Calculated properties

Crystal  Space group  System  Method  Calculated electronic band gap [eV]  lab value
Co2Ge  Pnma  +0.8% uniaxial strain along [010]  DFT-PBEsol  0.00  unstrained Co2Ge (hexagonal, P63/mmc): band gap = 0 eV (metallic, no gap)